| formula | system | functional | result |
|---|---|---|---|
| Pca2₁ ZrO2 with 3.12% Ba on cation sites, compensated by vacancies on 1.56% of O sites | in-plane cell vectors of the polar phase's (001) plane scaled by -1% biaxial strain, own orientation of lowest energy, one special quasi-random Zr31BaO63 cell | r²SCAN+rVV10 | effective coordination number of Ba 6.9; mean bond length of Ba 2.593 Å; effective coordination number of Zr 6.6; mean bond length of Zr 2.137 Å; effective coordination number of O 3.3; mean bond length of O 2.136 Å |
| antipolar Pbca phase of HfO2 with Ba substituted on 3.12% of the cation sites and 1.56% of the O sites vacant for charge compensation | in-plane cell vectors of the polar phase's (111) plane scaled by +3% biaxial strain, own orientation of lowest energy, one special quasi-random Hf31BaO63 cell | r²SCAN+rVV10 | effective coordination number of Ba 7.7; mean bond length of Ba 2.643 Å; effective coordination number of Hf 6.6; mean bond length of Hf 2.145 Å; effective coordination number of O 3.3; mean bond length of O 2.145 Å |